Calculated properties

amorphous HfO2 with 6.7 OH per nm², reaction O-[C3H9Si]* + Hf(OtBu)4 → O-Hf(OtBu)3* + [C3H9Si]OtBu (Hf(OtBu)4 = tetrakis(tert-butoxo)hafnium) at a full inhibitor layer of (dimethylamino)trimethylsilane (bound by SiMe3(NMe2) + H* → SiC3H9* + C2H7N; 2.5 per nm²), less one molecule per cell,, 1.19 nm² cell
functional: optB88-vdW//r2SCAN+rVV10
remark: not checked against measurements; an unconfirmed saddle; one patch of a glass that a learned potential made
transition-state energy relative to the separated reactants: 0.27 eV

clean ruthenium (0001) surface, reaction Mo(PhEt)2 → C16H19Mo* + H* (by C-H scission; Mo(PhEt)2 = bis(ethylbenzene)molybdenum), slab cell with a surface area of 1.01 nm²
functional: rev-vdW-DF2//r2SCAN+rVV10
remark: r2SCAN+rVV10 missed its lab check on barriers; a structure isn't fully relaxed; crowded by its periodic images
transition-state energy relative to the separated reactants: -2.47 eV